* Ge₄LaPrPt₄Sc₂ [C2/m, No. 12]: SOGGA11 (remark: doubtful: it includes the strain energy of another functional's geometry) ΔH_mix relative to LaScPt₂Ge₂ (P-3m1) and PrScPt₂Ge₂ (P-3m1) -0.049 meV per atom